| Crystal | Symmetry | Method | Result |
|---|---|---|---|
| CsCaZrF₇ | Cmcm, #63 | r2SCAN shifted to the HSE06 gap | refractive index for 589 nm light polarised parallel to the a-axis 1.50; refractive index along the b axis at 589 nm 1.50; real part of the refractive index for E ∥ c at 589 nm 1.48 |
| Sc₂AsO₂ | I4/mmm, #139 | r²SCAN | real part ε_1 of the complex permittivity for 633 nm light 0.83; Im(ε) at 633 nm 0.49 |
| Mg₃Ga₄Al₂ | C2/m, #12 | r²SCAN | elastic stiffness constant C44 14.7 GPa; elastic stiffness constant C55 27.0 GPa; elastic stiffness constant C66 23.2 GPa; elastic stiffness constant C15 -8.0 GPa; elastic stiffness constant C25 -9.7 GPa; elastic stiffness constant C35 -2.0 GPa |
| Na₂Al₂Si₃O₁₀·2H₂O | Fdd2, #43 | r²SCAN | nearest-neighbour H–O distance 0.97 Å; nearest-neighbour Si–O distance 1.61 Å; nearest-neighbour Al–O distance 1.74 Å; nearest-neighbour Na–O distance 2.36 Å |
| Mo₃Ru₂N | P4₁32, #213 | r²SCAN | formation energy -0.2 eV per atom |
| marcasite-type CoAs₂ | - | r²SCAN | elastic stiffness constant C11 286 GPa; elastic stiffness constant C12 61.2 GPa; elastic stiffness constant C13 125 GPa; elastic stiffness constant C22 346 GPa; elastic stiffness constant C23 55.3 GPa; elastic stiffness constant C33 183 GPa |
| Fe2WAl | Fm-3m | r²SCAN | slope of ln(magnetic moment) vs. ln(volume) 2.71; bulk modulus −V(∂P/∂V) 184 GPa |
| NaZr2(AsO4)3 | R-3c | r²SCAN | formation energy -2.3 eV per atom |
| SbOF | Pnma | r2SCAN+rVV10 | magnitude of e²qQ/h at the O site 4.60 MHz; highest pure quadrupole resonance frequency of oxygen 1.30 MHz; electric field gradient V_zz at F -6.67 ×10²¹ V/m²; EFG asymmetry parameter η at the F site 0.65 |
| Ba₅Zr₂N₆ | C2/c, #15 | r²SCAN | per-atom electron population of the occupied Ba(5p) states 5.9; Ba 5p-band center vs. VBM (occupied states) -12.36 eV; per-atom electron population of the occupied Zr(4d) states 2.5; Zr 4d-band center vs. VBM (occupied states) -1.81 eV; per-atom electron population of the occupied N(2p) states 4.5; N 2p-band center vs. VBM (occupied states) -1.11 eV |
| C₄H₆N₄O | P2₁/c, #14 | r2SCAN+rVV10 shifted to the HSE06 gap | RI at 589 nm (vibration direction 12° from a) 1.68; refractive index along the b axis at 589 nm 1.75; refractive index at 589 nm at 19° to the c axis 1.90 |
| Al4SnS7 | Pc | r²SCAN | electron effective mass 0.84 m₀ |